We ran DFT (LDA) on ordered CuI₀.₂₅Cl₀.₇₅ (space group P4̄3m, No. 215) and found that its mean atomic volume is 20.0 Å³ per atom.

We ran DD-PBE0 on a neutral Sb-on-In antisite (next to 2 P and 2 Sb) in AlIn₅P₄Sb₂ (space group Pmm2, No. 25) (24-atom cell) and found that its net spin magnetization integrated over the cell is 0.000 μ_B and its maximum local spin moment is 0.000 μ_B.

We ran HSE06+D3 on a free-standing 2D crystal of AlLiP₂S₆ (space group C2/c, No. 15) (2 layers) and found that its energy of cleavage is 0.20 J/m².

We ran DFT (PBEsol) on Au substituting for Hg in Mg3Cd2HgS6 (space group P3m1) (1 in 4) (remark: doubtful: the moment doesn't fit the electron count, so bands are partly filled on this k-mesh) and found that its net spin magnetization integrated over the cell is 0.556 μ_B and its maximum local spin moment is 0.132 μ_B.